First-principles data

In$_{2}$PdNi [P4/mmm] by SCAN => DOS near E$_{F}$ (about ±0.4 eV) 0.411 states/eV per atom
Sn$_{3}$Si$_{5}$ [R3m], at 8 gigapascals by r2SCAN meta-GGA => lowest ω$_{opt}$(Γ) (< 0 if imaginary) 43.33 1/cm
potassium cyanide (KCN) [Cc] by DFT (PBEsol) => cell volume per atom 22.4 Å³/atom
Al$_{3}$CuPd$_{2}$ [P4/mmm] by PET-OMat-S (machine-learned potential) (remark: without LO-TO splitting) => ω$_{max}$(Γ) 306 1/cm
SbS$_{2}$ [C2/m], (001)-plane biaxial strain: +0.5% by rVV10 => cell volume per atom 24.5 Å³/atom
RbBaBi [P63/mmc] by r2SCAN meta-GGA => electron effective mass m* 0.14 m_e
La$_{2}$Ca$_{3}$ [R-3m], at 6 gigapascals by r2SCAN meta-GGA => lowest ω$_{opt}$(Γ) (< 0 if imaginary) 14.45 1/cm
GaCuSr [P4/nmm] by DFT (PBEsol) => basal-plane ρλ 10.56 10⁻¹⁶ Ω m², ρ$_{0λ}$ along c 48.58 10⁻¹⁶ Ω m², Poisson's ratio (Voigt–Reuss–Hill average) 0.287, v$_{L}$ (polycrystal) 3.507 km s⁻¹, polycrystalline transverse sound velocity 1.916 km s⁻¹, θ$_{D}$ from elastic constants 224.6 K